First-principles data

compound  symmetry  system  theory  result
ZnMnO2F2  Cmmm  -  PBEsol+DMFT  largest screened d-shell local moment in the paramagnetic phase 2.890 Bohr magnetons; largest equal-time local magnetic moment of any d shell 3.034 Bohr magnetons
Au4Ni3  Cm  -  PBEsol+DMFT  largest screened d-shell local moment in the paramagnetic phase 0.418 Bohr magnetons; largest equal-time local magnetic moment of any d shell 1.018 Bohr magnetons; quasiparticle mass enhancement factor m*/mb 2.683
Sc6RuTe2  P-62m  -2.25% uniaxial strain along [1-100], other dimensions held  PBEsol+DMFT  largest screened d-shell local moment in the paramagnetic phase 0.085 Bohr magnetons; largest equal-time local magnetic moment of any d shell 1.475 Bohr magnetons; quasiparticle mass enhancement factor m*/mb 1.010
Cu₂Co₈In₅Ga  I4/mmm  -  PBEsol+DMFT  largest screened d-shell local moment in the paramagnetic phase 0.722 Bohr magnetons; largest equal-time local magnetic moment of any d shell 1.541 Bohr magnetons; quasiparticle mass enhancement factor m*/mb 2.291